{"compound": "the aqueous cleavage of the Si-O bond of Si(OSiH3)F2-OSiH3 (a cluster model of SiO2) by H3PO4", "system": "6 further explicit waters, etchant at 1 mol/L, associative path", "method": "LC-ωPBE-D3(BJ)/SMD//B3LYP-D4", "remark": "this method missed its lab check", "G(reactant complex) − G(separated reactants) at 25 °C [kJ mol⁻¹]": 28.9, "free energy of TS1 with respect to the isolated reactants at 25 °C (Si–O formation with 2 H transfers) [kJ mol⁻¹]": 52.2, "Gibbs energy change from the separated reactants to the first intermediate (adduct) at 25 °C [kJ mol⁻¹]": 34.0, "Gibbs energy ΔG at 25 °C of transition state 2 (3 hydrogen transfers) referenced to infinitely separated reactants [kJ mol⁻¹]": 59.9, "relative Gibbs energy of the adduct INT2 (25 °C, separated reactants as zero) [kJ mol⁻¹]": 61.0, "Gibbs free energy of TS3 (Si-O bond cleavage) relative to the separated reactants at 25 °C [kJ mol⁻¹]": 67.5}
{"compound": "thermal ALD of Rh on Rh(100) from Rh(CH2CHCH2)(CO)2, then O2, then H2", "system": "doses: 10 Pa for 2 s then 100 Pa for 10 s then 100 Pa for 10 s, with 5 s purges", "method": "a mean-field microkinetic model on r2SCAN+rVV10//rev-vdW-DF2 (worse than guessing on published processes)", "remark": "this model missed its lab check; the model has no sink for the precursor's carbon, so any that stays limits growth; saturation is unsure, as dense layers rebuild the surface; self-limited growth", "net GPC (Rh, 100 °C) [atoms/nm²]": 3.4, "net GPC (Rh, 200 °C) [atoms/nm²]": 4.4, "net GPC (Rh, 300 °C) [atoms/nm²]": 4.4, "net GPC (Rh, 400 °C) [atoms/nm²]": 4.4}
{"compound": "α-cristobalite SiO₂ (101) with silanol number α_OH = 4.9 nm⁻² (single silanols)", "system": "Sb atom (in C5H14OSbSeSi; bonded to O and Se, and to O of the surface) of the adsorbed product of the step O-Sb(OEt)2* + Se(SiMe3)2 → O-Sb(OEt)(Se(SiMe3))* + SiMe3(OEt) (earlier: Sb(OEt)3 binds at O-H and loses OEt as EtOH), surface concentration Γ = 0.61 nm⁻²", "method": "r2SCAN ΔSCF on r2SCAN+rVV10 geometries", "remark": "its lab check passed, but had no case like this; its calibration, in a metal, may not carry over; the product may have lower forms; less sure, as electrons probably drifted into a level that the hole pulls down", "Sb 3d5/2 binding energy (referenced to the vacuum level of the adsorbate-free surface, calibrated to one measured line) [eV]": 535.87}
{"compound": "Ge vacancy near the Al₂O₃/Ge(001) interface", "system": "4.7 Å deep on the Ge side of interface 1, upper Ge(001)/Al₂O₃, 4-fold Ge-bonded site, Fermi level at the valence-band maximum of Ge, relative to Ge", "method": "HISS", "remark": "one site in one model; includes a wider rearrangement of the stack; not converged with the cell's size; not checked against measurements", "formation energy for a defect charge of -4 [eV]": 5.67}
{"compound": "reaction Ru(CH2CHCHCH2)(PhEt)* → Ru(PhEt)* + CH2CHCHCH2* on Ru(0001) precovered with 10.1 H per nm²", "system": "1.59 nm² cell, PhEt: ethylbenzene", "method": "harmonic transition-state theory on r2SCAN+rVV10//rev-vdW-DF2", "remark": "the same calculation in rev-vdW-DF2 missed its lab check on clean surfaces' barriers; an adsorbate's ring lies on the surface, and has nearly left its metal; the barrier may be far too high, as the path may not begin at the reactant's lowest pose; the search may have missed a lower arrangement of the layer; the saddle is mainly another motion than the bond's breaking; may be too fast, as any rise to the separated fragments isn't counted", "decadic logarithm of the forward rate coefficient in s⁻¹ at 200 °C": -5.5, "decadic logarithm of the forward rate coefficient in s⁻¹ at 300 °C": -2.0, "decadic logarithm of the forward rate coefficient in s⁻¹ at 400 °C": 0.4}
{"compound": "wurtzite gallium nitride", "space_group": "P6₃mc", "system": "Sc_{Ga}–V_{Ga}, charge -1, spin 1, about Cs symmetry, nucleus: N with 3 Ga at 1.92 to 1.93 Å, with the most spin, mean of 2 alike", "method": "HSE06 hybrid DFT", "¹⁴N Fermi contact hyperfine constant [MHz]": 18.7, "¹⁴N anisotropic hyperfine constant b (A∥ = a + 2b) [MHz]": 19.2, "quadrupolar coupling constant C_Q for nitrogen-14 [MHz]": 4.14, "asymmetry of the EFG tensor": 0.03, "N↑ − N↓ in the atom's Voronoi cell [electrons]": 0.847, "PAW-sphere s spin population of the atom [electrons]": 0.024}
{"compound": "bare Mo(110)", "system": "band of the umbrella of CH3 bonded to Al and Mo (one mode per cell) at the reacting site after the step AlHMe2 → AlMe2* + H*, 1.1 nm² cell", "method": "r2SCAN+rVV10", "remark": "such values missed their lab check in r2SCAN+rVV10; the product may have lower forms", "harmonic vibrational frequency [1/cm]": 1215, "harmonic wavenumber ν̃ of the deuterated analogue (D instead of H) [1/cm]": 918}
{"compound": "intermediate formed when Ir(CH₃)F₅ undergoes gas-phase ligand exchange with Al(CH₃)₃ to yield Ir(CH₃)₂F₄ and Al(CH₃)₂F", "system": "quartet, whose only reacting bonds are the old Ir-F and the new Al-F", "method": "ωB97X-D3(BJ)", "Al–F distance (bond formed in the reaction) [Å]": 1.78, "Mayer bond index of the Al-F bond that the reaction creates": 0.70}
{"compound": "amorphous oxide with a metal composition of In:Ga:Zn = 1:3:6", "system": "O atom (neighbours Ga at 1.85 Å (which has 4 O), Zn at 2.01 Å (3 O), Zn at 2.07 Å (5 O), Ga at 2.13 Å (5 O); 2.76 Å from the defect) at an O vacancy (charge 0; the missing O was bonded to 1 Ga and 3 Zn; nearest metals Zn at 1.7 Å, Zn at 1.7 Å, Zn at 1.9 Å, Ga at 2.1 Å and Ga at 3.3 Å), 1 eV broadening applied, energy calibrant: measured ZnO peak", "method": "r2SCAN with a full core hole", "remark": "such values missed their lab check; a learned potential made the glass", "E_onset (O K-edge, σ = 0.25 Mb) [eV]": 532.07, "O K-edge XAS centroid (528–548 eV) [eV]": 538.65, "oxygen K-edge absorption peak energy (1st of 3 peaks) [eV]": 534.1, "absorption peak position E_peak at the O K edge (peak 2 of 3) [eV]": 539.9, "O K-edge photoabsorption peak location (no. 3 of 3) [eV]": 546.4}
{"compound": "single Ag adatom on the W(211) surface", "method": "DFT (PBEsol)", "remark": "the same calculation in r2SCAN+rVV10 missed its lab check on barriers; the search for paths was incomplete; a saddle lies slightly off the traced path", "E_a for hopping along the fast-diffusion direction [eV]": 0.256, "hopping barrier in the direction with the second-lowest diffusion barrier [eV]": 0.744}
{"compound": "acac⁺ (rearranged) + Pd(NH₂) + 2 e⁻ dissociative-ionization channel of e⁻ + Pd(NH₂)(acac) in the gas phase", "system": "acac: acetylacetonato", "method": "ωB97M-V//ωB97X-D3(BJ)", "remark": "not checked against measurements", "thermochemical threshold E_th(0 K) [eV]": 11.04}
{"compound": "amorphous In-Ga-Zn oxide (In:Ga:Zn = 2:3:1)", "system": "O atom (neighbours Ga at 1.89 Å (which has 4 O), Zn at 1.98 Å (4 O), In at 2.13 Å (4 O), Ga at 2.18 Å (5 O); 3.51 Å from the defect) at an O vacancy holding one H (charge 0; as H on metal; the missing O was bonded to 2 In and 2 Ga; nearest metals Ga at 2.0 Å, In at 2.1 Å, Ga at 2.2 Å, In at 2.2 Å and Zn at 3.4 Å)", "method": "HSE06 on r2SCAN geometries", "remark": "not checked against measurements; a learned potential made the glass; it may ionize in a larger cell; this form is never the stable one in HSE06", "A_iso(¹⁷O) [MHz]": -90.0, "principal ¹⁷O HFCC (smallest in magnitude) [MHz]": -80.0, "intermediate-magnitude ¹⁷O A-tensor principal component [MHz]": -81.0, "¹⁷O hyperfine coupling A_zz (largest-magnitude principal value) [MHz]": -109}
{"compound": "Be on Nb's site in amorphous NbN", "system": "mean over sites", "method": "RPBE on r2SCAN geometries", "remark": "not checked against measurements; a learned potential made the glass", "substitution energy relative to bulk Be and bulk Nb [eV]": 1.08}
{"compound": "monoclinic zirconium dioxide", "system": "Au_{Zr} center, charge -2, spin 1/2, about C1 symmetry, nucleus: O with 4 Zr at 2.11 to 2.28 Å, 4.49 Å from the atom with the most spin", "method": "HSE06 hybrid DFT", "site-projected net spin of p character (PAW sphere) [electrons]": 0.007}
{"compound": "H interstitial close to the Si(001)/HfSiO₄ interface", "system": "7.9 Å into the Si from interface 2 (lower Si(001) face against HfSiO₄), q=+1 bonding 2 Si, q=-1 bonding 1 Si", "method": "HISS", "remark": "one site in one model; shallow levels aren't counted", "stable charge state at the Si VBM [e]": 1, "stable charge state at the Si CBM [e]": -1}
{"compound": "bilayer of HfSSe (S-Hf-Se from the bottom) on HfSSe (Se-Hf-S from the bottom) sliding from AcB CaB to AcB AbC stacking", "system": "stacking listed bottom to top, anions in uppercase", "method": "optB86b-vdW", "remark": "not checked against measurements; sensitive to the choice of valence shells", "interlayer binding energy [meV Å⁻²]": 20.49, "sliding barrier ΔE [meV per unit cell]": 11.98, "area-normalized sliding barrier [meV Å⁻²]": 1.028, "maximum interlayer shear stress [MPa]": 243}
{"compound": "niobium monocarbide", "space_group": "Fm3̄m", "system": "Clᵢ center, other low-energy position, Cl in place of a host C pushed off-site, Cl neighbors Nb ×6 and C ×13, Cl offset 0.10 Å from the nearest regular C lattice site", "method": "r2SCAN meta-GGA", "energy quantum of the softest of the three localised chlorine vibrations with the host held fixed [meV]": 36, "intermediate ħω of the three localized Cl modes in a rigid host lattice [meV]": 38, "vibrational quantum hν of Cl in a rigid host (stiffest of three modes) [meV]": 38}
{"compound": "baddeleyite-type hafnia", "system": "Nb_{Hf}–Oᵢ, charge -2, spin 1/2, about C1 symmetry, nucleus: Nb with 8 O at 2.03 to 2.37 Å, part of the defect and with the most spin", "method": "r2SCAN on HSE06 geometries", "N↑ − N↓ in the atom's Voronoi cell [electrons]": 0.764}
{"compound": "interstitial B near the interface of SiO2 on Si(001) (model 2)", "system": "0.6 Å into the Si from interface 1, bonded to 2 O + 1 Si at charge +1, bonded to 2 O + 1 Si at charge -1", "method": "HSE06 hybrid DFT", "remark": "one site in one model; one charge is only metastable; includes a wider rearrangement of the stack; not converged with the cell's size; this method missed its lab check", "trap energy E_T − E_V for the 0/-1 transition, referenced to the Si valence band [eV]": 1.14, "energy from the 0/-1 defect level up to the conduction band minimum of silicon [eV]": -0.02, "0/-1 trap level above the valence band edge of amorphous SiO₂ [eV]": 4.91, "energy from the 0/-1 transition level up to the amorphous SiO₂ CBM [eV]": 2.57}
{"compound": "IGZO", "space_group": "P2/m", "system": "F_{O}–W_{In}, ordered cation sublattice, In site [6 O, avg. 2.19 Å] and O site [1 Ga + 3 In, avg. 2.15 Å], net moment 1 μB (charge +3) and 2 μB (charge +2)", "method": "DD-r2SCAN", "remark": "the pair isn't bound at some charges; such barriers missed their lab check, and real ones can be far lower", "nonradiative electron capture barrier in the Marcus approximation, charge state +3 before capture [eV]": 0.00, "height of the crossing point above the initial-state minimum in the configuration coordinate diagram, hole capture at q = +2 [eV]": 1.47, "E_b (Marcus), hole capture, q = +2 [eV]": 0.62}
{"compound": "few-layer MoS₂ (N = 6) with AbA BcB CaC BcB CaC AbA stacking", "system": "stacking listed bottom to top, anions in uppercase", "method": "r2SCAN+rVV10", "distance between neighboring atomic planes at the interface of layers 1 and 2 from the bottom [Å]": 3.103, "distance between neighboring atomic planes at the interface of layers 2 and 3 from the bottom [Å]": 3.094, "distance between neighboring atomic planes at the interface of layers 3 and 4 from the bottom [Å]": 3.093, "distance between neighboring atomic planes at the interface of layers 4 and 5 from the bottom [Å]": 3.095, "distance between neighboring atomic planes at the interface of layers 5 and 6 from the bottom [Å]": 3.104}
{"compound": "rhombohedral LAO", "system": "diffusion of interstitial palladium, path: the lowest for long-range travel, charge +2", "method": "DFT (PBEsol)", "remark": "not checked against measurements", "E_mig [eV]": 3.21}
{"compound": "HfO₂ on In₃GaZn₂O₈ (both amorphous)", "system": "O atom (bonded to 1 H at 0.98 Å, 1 Zn at 1.99 Å and 1 Hf at 2.12 Å; bonded to the added H; 0.1 Å into the amorphous HfO2 from the interface) at an O vacancy with added 2 H (charge +4; at the interface) in a stack", "method": "HSE06 ΔSCF", "remark": "atoms' shifts narrowly missed their lab check; one small model of the interface; includes a wider rearrangement of the stack; the passivant doesn't stay bonded at the defect", "O 1s binding energy shift with respect to the same atom without the defect [eV]": 2.37}
{"compound": "hafnium", "space_group": "P6₃/mmc", "system": "Mnᵢ center", "method": "r2SCAN meta-GGA", "remark": "not checked against measurements", "solution energy of Mn relative to bulk Mn [eV]": 2.33}
{"compound": "single Zn adatom on freestanding 1H-MoS₂ monolayer with a vertical O_S + O_S substitutional pair", "method": "HSE06+rVV10 on r2SCAN+rVV10 geometries", "remark": "the same calculation in r2SCAN+rVV10 missed its lab check", "E_ads at the most favorable site, referenced to the isolated atom, positive for binding [eV]": 0.29, "energy of the transition state for crossing the sheet, with the free atom as zero [eV]": 4.15, "lowest-energy-site energy with respect to an adatom on the pristine monolayer [eV]": -0.08, "energy of the penetration transition state referenced to the adatom on the pristine sheet [eV]": 4.36}
{"compound": "decomposition of adsorbed SiBr₂Cl₂ to adsorbed SiBr₂Cl and adsorbed Cl on silicon-terminated HfSi(210) (indexed with b < c < a)", "method": "RPBE//rev-vdW-DF2", "remark": "the saddle is mainly another motion than the bond's breaking", "transition-state energy referenced to the vapour-phase reactant [eV]": 0.52}
{"compound": "Al₂O₃ on (0001) Al₀.₂₅Ga₀.₇₅N", "system": "Ga dangling bond (backed by three N) with added OH (charge 0; 0.3 Å into the amorphous Al2O3 from the interface at the Ga face (0001) of Al0.25Ga0.75N; nearest its centre are O at 0.6 Å, H at 1.1 Å and Ga at 1.4 Å) in a stack", "method": "PBEsol on HSE06 geometries", "remark": "atoms' shifts narrowly missed their lab check; one small model of the interface; the glass has partly ordered", "initial-state shift in the 1s binding energy of one nitrogen atom caused by the defect centered 4.3 Å away [eV]": 0.12}
{"compound": "a-GaZnO (Ga:Zn = 1:5)", "system": "O atom (bonded to 1 Ga and 2 Zn at 1.82 to 1.91 Å), melt-quench model no. 5, without defects", "method": "HSE06 on r2SCAN geometries", "remark": "such values missed their lab check; a learned potential made the glass", "nuclear quadrupole coupling constant C_Q of ¹⁷O [MHz]": 5.25}
{"compound": "amorphous In-Ga oxide (In:Ga = 1:5)", "system": "O atom (bonded to 2 In and 1 Ga; 2.80 Å from the defect) at an O vacancy (charge +2; the missing O was bonded to 2 In and 2 Ga; nearest metals Ga at 1.7 Å, Ga at 2.2 Å, In at 2.5 Å, In at 2.9 Å and Ga at 3.1 Å)", "method": "HSE06 on r2SCAN geometries", "remark": "such values missed their lab check; a learned potential made the glass; includes a lasting rearrangement of the glass", "nuclear quadrupole coupling constant C_Q of ¹⁷O [MHz]": 4.78}
{"compound": "aqueous-phase [Rh(C₃H₄N₂)(OH)(H₂O)₄]2+", "system": "octahedral, singlet, ligand bound by 1 ring N, protonated at ring N; ligand, in any protonation state: pyrazole", "method": "B3LYP-D4/C-PCM with no outer waters", "highest ν_harm [1/cm]": 3790}
{"compound": "InGaZnO₄ (R3m) doped with tantalum to 4.9×10²⁰ atoms/cm³ (4% of the indium sites)", "system": "Ga/Zn layer-ordered crystal, periodic neutral dopants, pristine r2SCAN cell, no SOC", "method": "LAK on r2SCAN geometries", "remark": "not checked against measurements", "number of free electrons per dopant atom": 2}
{"compound": "product complex of the gas-phase protolysis Pt(MeCp)(CH3)3 + CH3C(O)OH → Pt(CH3C(O)O)(CH3)3 + MeCpH", "system": "singlet; MeCpH: 1-methylcyclopentadiene", "method": "ωB97X-D3(BJ)", "r_Pt–C (bond cleaved in the reaction) [Å]": 2.48, "MBO of the Pt–C bond that breaks in the reaction": 0.47, "r_H–O (bond cleaved in the reaction) [Å]": 2.67, "MBO of the H–O bond that breaks in the reaction": 0.00, "Pt–O distance (bond formed in the reaction) [Å]": 2.22, "Mayer bond index of the Pt-O bond that the reaction creates": 0.64}